Calculated properties

DFT (r2SCAN) gives a neutral Ba vacancy (6-fold site) in Ba4NiO6 [R-3c] (44-atom cell, from the pure elements) a defect formation energy of 6.82 eV. hybrid DFT (HSE06) predicts that a neutral Cu vacancy in CaCu4In [F-43m] (24-atom cell, from the pure elements) (remark: doubtful: it includes the strain energy of another functional's geometry) has a defect formation energy of 0.96 eV.